Calculated properties

Compound & System & Theory & Remark & Result \\
\hline
O dangling bond backed by a single Si near the interface of amorphous SiO$_2$ deposited on monolayer MoS$_2$ & within non-crystalline SiO$_2$, 0.8 Å from interface no. 2 & r2SCAN+rVV10 & one site in one model; includes a wider rearrangement of the stack; the same calculation in HSE06 missed its lab check & transition level above valence band of monolayer MoS2 (+1/-1) 0.51 eV \\
O vacancy with 2 La in place of 2 Hf beside it near the interface of amorphous HfO2 on monolayer MoS2 & within non-crystalline HfO$_2$, 1.1 Å from interface no. 1 & r2SCAN+rVV10 & one site in one model; one charge is only metastable; the defect moves or rebonds away from this site; a nearby site is lower; a lower state of another sort isn't counted; includes a wider rearrangement of the stack; involves a charge at which the stack's own anions bond to each other; the same calculation in HSE06 missed its lab check & transition level above valence band of monolayer MoS2 (+2/+1) -0.05 eV \\